Computed values

[DFT (PBEsol)] KNaSmTaO5 [No. 129]: magnetization M = 0.56 μ_B/atom
[HSEsol] TaNb7N5 [No. 38]: density of states within about 0.4 eV of the Fermi energy = 0.419 states/eV per atom
[DFT (PBEsol)] Hg3HfS2Cl6 [P21/c]: theoretical maximum gap around the Fermi energy = 2.857 eV, theoretical E_LUMO − E_HOMO = 2.857 eV
[DFT (PBEsol)] La3Ru2 [No. 167], Sr_La center, 1 in 18: density of states within about 0.4 eV of the Fermi energy = 0.694 states/eV per atom
[HISS+SOC] AgCdGaTe3 [No. 8], (010) surface plane, 4.4 Å film: valence band maximum below the vacuum level = 5.85 eV
[DFT (PBEsol)] Ba2PbF6 [No. 71], (001) surface plane, 6.4 Å film: valence band maximum below the vacuum level = 5.23 eV
[MACE-MPA-0 (machine-learned potential)] Zr3Ta2C5 [No. 12], (100) surface plane, 14.0 Å film: surface energy σ = 3.64 J m⁻²
[MVS] BaCuSn [P4/nmm]: density of states within about 0.4 eV of the Fermi energy = 0.552 states/eV per atom
[SOGGA] In5Ga2Te5Se2 [No. 1], V_In[0] center (site 2 of 5), 42-atom cell: density of states within about 0.4 eV of the Fermi energy = 0.367 states/eV per atom
[DFT (PBEsol)] Ti6AuAs2 [No. 189]: bulk elastic modulus = 148 GPa
[SG4] Ti9Zn3CN2 [P-3m1] (remark: doubtful: it includes the strain energy of another functional's geometry): ΔEf = -0.82 eV/atom
[HSEsol] RbNiBr3 (rubidium nickel tribromide) [No. 194], (11-20) surface plane, 7.2 Å film (remark: not the ground state): EA = 3.42 eV
[HISS] CoS2O6F2 (cobalt(II) fluorosulfate) [No. 147], two-dimensional (2D) nanosheet, 1 layer: hole eff. mass (directional harmonic avg.) = 3.260 m_e, largest on-site spin moment = 2.749 μ_B
[DFT (PBEsol)] RuCu5 [No. 12]: lowest ω_opt(Γ) (< 0 if imaginary) = 107.5 1/cm
[r2SCAN+SOC] In3Se4 [C2/m], (110) surface, 3.8 Å film (remark: doubtful: it includes the strain energy of another functional's geometry): surface energy σ = 0.24 J m⁻²
[r2SCAN meta-GGA] ordered Ba0.5Sr0.5Te [No. 166]: mean atomic volume = 40.8 Å³/atom
[HSE06 hybrid DFT] K2MgH3F [No. 71], (001) surface plane, 13.3 Å film: theoretical lowest direct bandgap = 3.981 eV
[HSE06 hybrid DFT] GaO (gallium monoxide) [No. 71], (010) surface plane, 6.0 Å film: surface energy σ = 0.53 J m⁻²
[HSE06 hybrid DFT] Cd3S2Te [No. 186], (10-10) surface plane, 11.1 Å film: theoretical energy band gap = 1.52 eV
[r2SCAN meta-GGA] MgTi2CrIr2Al2 [No. 115], Au_Ir center (14-fold site), 1 in 8 (remark: doubtful: the cells may be in different spin or electronic states, so their differences needn't come from the stated change): density of states within about 0.4 eV of the Fermi energy = 0.319 states/eV per atom, spin polarization near the Fermi level = 16.67 %, total spin magnetic moment of the cell = 0.247 μ_B
[r2SCAN meta-GGA] Sr2ZnP2 [No. 72]: hole eff. mass (directional harmonic avg.) = 0.460 m_e
[rev-vdW-DF2] ordered Zr0.5Ti0.5N [No. 99], S_N center (site 3 of 6), 1 in 24 (remark: doubtful: it includes the strain energy of another functional's geometry): substitution energy = 3.31 eV
[DFT (PBEsol)] Te2SeSO8 [Cm]: median energy of optical transitions = 6.134 eV, ΔH_mix relative to TeSO4 (Ima2) and TeSeO4 (Ima2) = -1.042 meV per atom
[r2SCAN meta-GGA] Pb4O2SBr2 [No. 12], (010) surface plane, 4.1 Å film: valence band maximum below the vacuum level = 5.29 eV